Calculated properties

| Compound | Symmetry | Functional | Result |
|---|---|---|---|
| trigonal InNi₂CoSb | P3m1, trigonal | r2SCAN | elastic constant C33 238.4 GPa; elastic constant C44 56.32 GPa; VRH Poisson's ratio 0.326; longitudinal acoustic velocity (polycrystalline average) 4.916 km s⁻¹; aggregate shear-wave velocity VS 2.499 km s⁻¹; elastic-constant Debye temperature TD 336.1 K |
| trigonal RhSBr | P3m1, trigonal | rev-vdW-DF2 | elastic constant C33 31.73 GPa; elastic constant C44 8.50 GPa; VRH Poisson's ratio 0.287 |
| hexagonal Zn₃Ru₂Y | P6/mmm, hexagonal | PBEsol | elastic constant C33 281.5 GPa; elastic constant C44 61.39 GPa; VRH Poisson's ratio 0.339; longitudinal acoustic velocity (polycrystalline average) 4.984 km s⁻¹; aggregate shear-wave velocity VS 2.458 km s⁻¹; elastic-constant Debye temperature TD 325.7 K |
| Zr6C | P-31m | PBEsol | elastic constant C33 173.0 GPa; elastic constant C44 42.03 GPa; VRH Poisson's ratio 0.305; longitudinal acoustic velocity (polycrystalline average) 5.127 km s⁻¹; aggregate shear-wave velocity VS 2.715 km s⁻¹; elastic-constant Debye temperature TD 330.4 K |